{"compound": "diamond cubic Si", "space_group": "Fd-3m", "system": "Tl on Si's site", "method": "r2SCAN", "remark": "may be far off, from a poor partition", "Bader charge of the Tl atom (defect charge 0) [e]": -0.29, "Bader charge of the Tl atom (defect charge -1) [e]": -0.38}
{"compound": "amorphous InGaZnO_x (In/Ga/Zn molar ratio 4/2/3)", "system": "O atom (bonded to 3 In and 1 Zn; 3.24 Å from the defect) at interstitial H (charge +1; as a hydroxyl; nearest metals Zn at 2.3 Å, In at 2.4 Å, Ga at 2.5 Å, Zn at 2.7 Å and In at 3.0 Å)", "method": "LAK on r2SCAN geometries", "remark": "such values missed their lab check; a learned potential made the glass; includes a lasting rearrangement of the glass", "quadrupole coupling C_Q of ¹⁷O [MHz]": 2.48}
{"compound": "polar orthorhombic (Pca21) Hf0.5Zr0.5O2 with Ga on 12.5% of the cation sites and Ta on 12.5% of the cation sites", "system": "cell and ions relaxed to zero stress, single Hf12Zr12Ga4Ta4O64 SQS cell, single-domain state, 1 along the long axis, 3 along P measured from the fluorite phase", "method": "LDA", "remark": "not checked against measurements", "elastic constant C44 [GPa]": 75, "elastic constant C55 [GPa]": 77, "elastic constant C66 [GPa]": 112}
{"compound": "zinc-blende BP", "space_group": "F-43m", "system": "chromium at an interstitial site (Cr_i), uncharged", "method": "PBEsol (partly with r2SCAN force constants) + T-matrix and Boltzmann transport", "remark": "the same calculation in r2SCAN missed its lab check; from a small supercell, whose images affect the defect strongly", "lattice thermal conductivity at 300 K (1e17 defects/cm³) [W/(m K)]": 493, "lattice thermal conductivity at 300 K (1e18 defects/cm³) [W/(m K)]": 476, "lattice thermal conductivity at 300 K (1e19 defects/cm³) [W/(m K)]": 375, "lattice thermal conductivity at 300 K (1e20 defects/cm³) [W/(m K)]": 182, "lattice thermal conductivity at 300 K (1e21 defects/cm³) [W/(m K)]": 64.1}
{"compound": "gas-phase reaction SeEtCl → SeCl + Et", "method": "ωB97M(2)//PBE0-D3(BJ)", "bond dissociation enthalpy at 298 K [kJ/mol]": 263.8}
{"compound": "isolated neutral S–Pt atom pair", "system": "lowest state found, E(AB) − E(A) − E(B)", "method": "scalar-relativistic r2SCAN", "remark": "not checked against measurements", "interaction energy (0.7 Å apart) [eV]": 568.9, "interaction energy (0.8 Å apart) [eV]": 345.4, "interaction energy (0.9 Å apart) [eV]": 209.3}
{"compound": "amorphous SiO2 with 4.1 OH per nm²", "system": "(dimethylamino)dimethyl(octyl)silane adsorbed, 2.90 nm² cell", "method": "transition-state theory on HSE06-D3(BJ)//r2SCAN+rVV10", "remark": "not checked against measurements; crowded by its periodic images; one patch of a glass that a learned potential made; the slab has a lower form", "Arrhenius activation energy of molecular desorption (250 °C) [eV]": 1.40, "log10 of the rate constant of molecular desorption in s⁻¹ (150 °C)": 3.3, "log10 of the rate constant of molecular desorption in s⁻¹ (250 °C)": 6.5, "log10 of the rate constant of molecular desorption in s⁻¹ (350 °C)": 8.7, "log10 of the rate constant of molecular desorption in s⁻¹ (450 °C)": 10.2}
{"compound": "a-InGaZnO (In:Ga:Zn = 1:2:1) with one O atom replaced by Cl", "system": "O site originally coordinated by two Ga (1.95, 1.98 Å), Zn (2.03 Å) and In (2.16 Å), EF at the CBM, referenced to ½Cl2 and ½O2", "method": "HSE06", "remark": "a learned potential made the glass; not checked against measurements; one site in one model", "formation energy (charge +1) [eV]": 1.65, "formation energy (charge -1) [eV]": 2.67}
{"compound": "gaseous ReCl2", "system": "name: rhenium dichloride", "method": "ωB97M-V//ωB97X-D3(BJ)", "remark": "not checked against measurements", "vertical ionization energy [eV]": 9.49, "adiabatic ionization energy [eV]": 8.88, "vertical electron affinity [eV]": 2.42, "adiabatic electron affinity [eV]": 2.44, "anion vertical detachment energy [eV]": 2.46}
{"compound": "tetragonal P42/nmc ZrO2 containing 12.5 La atoms per 100 cation sites and 3.12 compensating vacancies per 100 O sites (dopants successively filling adjacent cation sheets normal to the polar phase's [010] direction)", "system": "Zr28La4O62 periodic cell, no epitaxial constraint, relaxed lattice", "method": "r2SCAN+rVV10", "remark": "the tetragonal cell is distorted, and is tetragonal only on average", "volume per cation site [Å³]": 34.80}
{"compound": "clean GaP (110) facet", "system": "reaction Mg(C5H5)2(g) → MgC5H5* + C5H5* (dissociative adsorption; MgC5H5 goes to the P atom and C5H5 to the Ga atom) at two bonded surface atoms (bare Ga and bare P), 1.25 nm² supercell", "method": "RPBE//r2SCAN+rVV10", "remark": "not checked against measurements", "adsorption energy before reaction (negative if bound) [eV]": 0.23, "reaction energy (from the separated reactants to the product) [eV]": 0.67}
{"compound": "a shorted capacitor of tetragonal (P4mm) PbTiO3 (001) between V(001) electrodes", "system": "17 cation planes thick, ending in TiO2, bcc V strained to fit the film, abrupt single-domain model, planes counted from the interface that the polarization points away from", "method": "r2SCAN+rVV10", "remark": "not checked against measurements; the electrode is strained by up to 7.9%", "mean cation Bader charge in cation plane 1 [e]": 2.14, "mean cation Bader charge in cation plane 2 [e]": 1.42, "mean cation Bader charge in cation plane 3 [e]": 2.28, "mean cation Bader charge in cation plane 4 [e]": 1.42, "mean cation Bader charge in cation plane 5 [e]": 2.28, "mean cation Bader charge in cation plane 6 [e]": 1.43}
{"compound": "nitrogen at the coincidence-lattice interface of rhodium (111) with the (0001) face of β-phase Si3N4", "system": "1 solute per 1.56 nm², 25:3 surface unit cell match, twist angle 30°, Si3N4 strain 2% and 2%", "method": "RPBE", "remark": "not checked against measurements; an idealized interface, with no sites tried inside the Si3N4", "segregation energy from an interstitial site in bulk Rh (negative if bound) (most stable site) [eV]": -1.28}
{"compound": "otherwise adsorbate-free Si(001)-(2×1) capped by one monolayer of Ge", "system": "reaction H* + H* → H2(g) (recombinative desorption) at the two atoms of one dimer (Ge-H and Ge-H), 2.36 nm² supercell", "method": "r2SCAN+rVV10", "remark": "other bonds change too; the surface rearranged as it relaxed", "zero-point correction to the activation barrier [eV]": -0.11, "zero-point correction to the reaction energy (to the separated products) [eV]": -0.14}
{"compound": "amorphous Al2O3 with 7.2 F atoms/nm²", "system": "band of the Al-F stretch of F bonded to Al (the higher in wavenumber of 2 such; one mode per cell), 1.1 nm² surface cell", "method": "rev-vdW-DF2", "remark": "such values missed their lab check in r2SCAN+rVV10; one small patch, and a learned potential made the glass", "harmonic wavenumber [cm-1]": 874}
{"compound": "a free-standing (110) film of 5 cation layers cut from polar orthorhombic (Pmn21) HfO2", "system": "indexed on a 3.4 × 5.1 × 3.8 Å cell, at -3% biaxial strain, bare", "method": "r2SCAN+rVV10", "remark": "not checked against measurements", "effective coordination number in cation layer 1 (counted from the surface, mean of both faces)": 5.7, "effective coordination number in cation layer 2 (counted from the surface, mean of both faces)": 6.6, "effective coordination number in cation layer 3 (counted from the surface, mean of both faces)": 6.5}
{"compound": "amorphous InGaZnO_x (In/Ga/Zn molar ratio 5/1/3)", "system": "O atom (bonded to 1 In and 2 Zn; 2.58 Å from the defect) at an O vacancy (charge +2; the missing O was bonded to 1 In, 1 Ga and 2 Zn; nearest metals Zn at 2.0 Å, Zn at 2.3 Å, In at 2.6 Å, Ga at 2.9 Å and Ga at 3.2 Å)", "method": "r2SCAN", "remark": "not checked against measurements; a learned potential made the glass; includes a lasting rearrangement of the glass; without the cell's charged background, about 0.2 eV higher per unit of positive charge; with the core hole its sign may differ", "initial-state O 1s binding-energy shift (relative to its element's mean in the defect-free film) [eV]": -0.10, "initial-state O 1s binding-energy shift (relative to the same atom without the defect) [eV]": 0.24}
{"compound": "Ruddlesden-Popper Ca2SnO4", "system": "stress-free, space group Pbca, the ideal Ruddlesden-Popper cell's axes a ≤ b, single domain at 0 K and fixed strain", "method": "PBEsol", "static permittivity along a": 14.0, "static permittivity along b": 14.0, "static permittivity along c": 12.0}
{"compound": "B-doped wurtzite GaN with B on 6.25% of cation sites", "system": "stress-free, Ga45B3N48 SQS supercell, one configuration", "method": "r2SCAN+rVV10", "remark": "not checked against measurements", "longitudinal sound speed along c at open circuit [km/s]": 8.33}
{"compound": "amorphous ZrO2 layer deposited on amorphous SiO2", "system": "heterointerface 1", "method": "HISS", "remark": "one small model of the interface; the same calculation in HSE06 missed its lab check", "valence band offset (VBM of amorphous ZrO2 less that of amorphous SiO2) [eV]": 0.89, "conduction band offset (CBM of amorphous SiO2 less that of amorphous ZrO2) [eV]": 1.80}
{"compound": "Pt2Si", "space_group": "I4/mmm", "system": "nitrogen at an interstitial site (N_i)", "method": "PBEsol + defect scattering theory", "remark": "not checked against measurements; another form has nearly the same energy", "residual resistivity in the dilute limit (averaged over directions) [μΩ cm per at.%]": 19.8}
{"compound": "amorphous InGaZnO4", "system": "Ga atom (bonded to 4 O; 2.82 Å from the defect) at an O vacancy (charge +2; the missing O was bonded to 1 In and 2 Zn; nearest metals In at 2.2 Å, Zn at 2.4 Å, Zn at 2.5 Å, Ga at 2.7 Å and Ga at 2.8 Å)", "method": "LAK on r2SCAN geometries", "remark": "such values missed their lab check; a learned potential made the glass", "quadrupole coupling C_Q of ⁷¹Ga [MHz]": 16.9}
{"compound": "a-InGaO (In:Ga = 2:1)", "system": "Ga atom (bonded to 4 O; 3.36 Å from the defect) at an O vacancy holding one H (charge +1; as H on metal; the missing O was bonded to 1 In and 2 Ga; nearest metals Ga at 2.1 Å, Ga at 2.5 Å, In at 3.1 Å, Ga at 3.2 Å and Ga at 3.6 Å)", "method": "r2SCAN", "remark": "not checked against measurements; a learned potential made the glass; without the cell's charged background, about 0.2 eV higher per unit of positive charge; with the core hole its sign may differ", "initial-state Ga 1s binding-energy shift (relative to its element's mean in the defect-free film) [eV]": 0.04, "initial-state Ga 1s binding-energy shift (relative to the same atom without the defect) [eV]": 0.14}
{"compound": "elementary step SiH2I2* → SiH2I* + I* on the Si termination of tetragonal MoSi2(112) at 12.1 nm⁻² O precoverage", "system": "supercell area of 1.24 nm²", "method": "r2SCAN+rVV10//rev-vdW-DF2", "remark": "the same calculation in rev-vdW-DF2 missed its lab check on clean surfaces' barriers; the layer has a lower arrangement that the search missed; the barrier may be too high, as the path starts above the reactants' lowest state; the surface itself rearranges; the layer rearranges into a higher form than its reference, and a lower one may exist; may include a further rebuilding of the surface", "energy of the transition state relative to the gas-phase reactant [eV]": 2.65}
{"compound": "adsorbed O3 on Rh(211)", "method": "rev-vdW-DF2", "remark": "some starts fell apart, so it may be short-lived", "zero-point energy change on adsorption [eV]": -0.01, "net Bader charge on the adsorbate [e]": -0.70, "work function change on adsorption (one adsorbate per 1.07 nm²) [eV]": 0.47, "highest harmonic wavenumber of the adsorbate [cm-1]": 781}
{"compound": "dicobalt hexacarbonyl tert-butylacetylene adsorbed on 4H-SiC(0001), with one H on each top Si atom", "system": "adsorbed as the whole molecule, 0.64 per square nanometre", "method": "ωB97M-V//r2SCAN+rVV10", "remark": "not checked against measurements", "adsorption energy (negative if bound) [eV]": -0.76}
{"compound": "bare Pt(111)", "system": "full inhibitor layer of butanethiol (bound by BuSH → C4H9S* + ½ H2), 1.67 nm² cell, 5.4 molecules per nm²", "method": "r2SCAN+rVV10", "work function [eV]": 3.43}
{"compound": "gas-phase reaction CH2F2 → CHF + HF", "method": "PBE0-D3(BJ)", "remark": "not checked against measurements", "reaction enthalpy at 298 K [kJ/mol]": 345.9, "reaction entropy at 298 K and 1 bar [J/(mol K)]": 150}
{"compound": "wurtzite Al0.75Sc0.25N with 18.8% Be on the cation sublattice compensated by V_N on 6.25% of N sites", "system": "no applied stress, one quasirandom Al27Sc12Be9N45 supercell, single-domain homogeneous reversal by way of the h-BN-type structure", "method": "PBEsol", "remark": "not checked against measurements", "switching barrier [meV per formula unit]": 62.1, "energy of the reversed state relative to the start, with the dopants left in place [meV per formula unit]": 7.1, "spontaneous polarization (half the charge switched along c) [μC/cm²]": 88.6}
{"compound": "second transition state in the aqueous cleavage of the Al-As bond of AlCl2(H2O)-AsH2 (a cluster model of AlAs) by acid hydrolysis with H3O⁺", "system": "3 further explicit waters, etchant at 1 mol/L, hydrolysis; at this point: Al-As breaks", "method": "B3LYP-D4/C-PCM", "Al-As distance (bond to the leaving group) [Å]": 3.293, "magnitude of the imaginary frequency [cm-1]": 37}
{"compound": "third transition state in the aqueous cleavage of the Si-O bond of Si(OSiH3)F2-OSiH3 (a cluster model of SiO2) by two HF", "system": "3 further explicit waters, etchant at 1 mol/L, its parts already together, associative path; at this point: Si-O breaks", "method": "B3LYP-D4/C-PCM", "Si-O distance (bond to the leaving group) [Å]": 2.234, "magnitude of the imaginary frequency [cm-1]": 162}
{"compound": "gas-phase dissociative ionization e⁻ + tfac → CH3C(O)CHCO⁺ + CF3 + 2 e⁻", "system": "parent molecule: the neutral radical of the trifluoroacetylacetonato ligand", "method": "r2SCAN-D4//ωB97X-D3(BJ)", "remark": "not checked against measurements", "thermochemical threshold energy at 0 K [eV]": 10.37}